At the DFT (r2SCAN) level, a rhodium interstitial in orthorhombic ZrSi2 (zirconium disilicide) [Cmcm] shows a Bader charge on Rh of -2.10 e, a magnetic moment on the Rh atom of 0 μB, a V_rel of 16.3 Å^3, a closest Rh-Si contact of 2.30 Å and a closest Rh-Zr contact of 2.96 Å.

According to DFT (r2SCAN), rhodium at the zirconium position in cubic ZrN (zirconium nitride) [Fm-3m] has a Bader charge on Rh of -0.07 e, a magnetic moment on the Rh atom of 0 μB, a V_rel of 2.8 Å^3, a closest Rh-N contact of 2.06 Å and a closest Rh-Zr contact of 2.56 Å.

According to r²SCAN on r²SCAN+rVV10 geometries, a surface Rh atom (bonded to 9 Rh, and to O of the adsorbate; 0.1 Å above the adsorbate-free surface's top heavy atom) beside reacted WOCl4 (split into Cl2OW (on Rh) and 2 × Cl (on Rh)) on clean Rh(111) surface (adsorbed at an areal density of 1.01/nm²) (remark: other products may be lower) has a ground-state Bader charge of Rh of 0.10 e and a Bader charge of Rh with the core hole (hole charge included) of -0.03 e.

At the DFT (r2SCAN) level, rhodium at the gallium position in zinc-blende gallium arsenide [F-43m] (charge +2, atom: Rh with 4 As at 2.37 to 2.38 Å, part of the defect) shows a ground-state Bader charge of Rh of -0.11 e.

At the DFT (r2SCAN) level, vacancy-mediated migration of rhodium in hexagonal TiB2 (titanium diboride) [P6/mmm] (substitutional on the Ti site, paired with V_Ti) shows a net atomic charge of Rh from Bader analysis, lowest-energy state of 0.13 e, a Rh magnetic moment in the lowest-energy configuration of 0 μB, a ground-state relaxation volume of -1.4 Å^3, a closest Rh-B contact in the lowest-energy structure of 2.33 Å and a closest Rh-Ti contact in the lowest-energy structure of 2.99 Å.